- PbCa7Sr24O32 in R3m, #160: PBE0 cell volume per atom 16.5 Å³ per atom
- La8Te2S2I5 in P-3m1, #164: r2SCAN+rVV10 cell volume per atom 32.9 Å³ per atom
- BiO(NO3) in Pcca: r2SCAN+D4 cell volume per atom 12.3 Å³ per atom
- Au3MgSr3 in C2/m, #12: r2SCAN cell volume per atom 28.4 Å³ per atom
- CuCd2BSe4 in I-4: r2SCAN+rVV10 cell volume per atom 21.9 Å³ per atom
- PrTaO4 in I41/amd: r2SCAN cell volume per atom 16.2 Å³ per atom
- Sc3Sb in Cmcm: r2SCAN+rVV10 cell volume per atom 23.4 Å³ per atom
- Ta3SnS6 in P63/mcm, #193: r2SCAN cell volume per atom 21.2 Å³ per atom